gas-phase reaction TiBr → Ti + Br by PBE0-D3(BJ) => Ti-L bond length in the reactant (L = leaving ligand, bound through Br) 2.403 Å, total Wiberg-Mayer bond order to the leaving ligand 0.85, relaxed force constant of the bond that breaks 166 N/m, Q_Bader(L), L = leaving ligand, reactant geometry -0.70 e, vertical electronic dissociation energy (unrelaxed fragments) 410 kJ mol⁻¹